Simulation summary

amorphous InGaZnO4, O atom (bonded to 3 In and 1 Zn; 2.76 Å from the defect) at interstitial H (charge -1; as H on metal; nearest metals Zn at 1.7 Å, In at 1.9 Å, Zn at 2.7 Å, In at 2.9 Å and Ga at 3.3 Å) by r2SCAN (remark: not checked against measurements; a learned potential made the glass; usually not the lowest form at this charge; includes a lasting rearrangement of the glass; without the cell's charged background, about 0.2 eV higher per unit of positive charge; with the core hole its sign may differ) → initial-state contribution to the O 1s binding energy shift from the average over O atoms in the defect-free film -0.06 eV, initial-state O 1s core-level binding energy shift relative to the same atom in the defect-free structure -0.24 eV
glassy In2O3, O atom (bonded to 4 In; 3.92 Å from the defect) at interstitial H (charge -1; as H on metal; nearest metals In at 1.8 Å, In at 2.0 Å, In at 2.5 Å, In at 3.3 Å and In at 3.7 Å) by r2SCAN (remark: not checked against measurements; a learned potential made the glass; usually not the lowest form at this charge; without the cell's charged background, about 0.2 eV higher per unit of positive charge; with the core hole its sign may differ) → initial-state contribution to the O 1s binding energy shift from the average over O atoms in the defect-free film 0.52 eV, initial-state O 1s core-level binding energy shift relative to the same atom in the defect-free structure 0.04 eV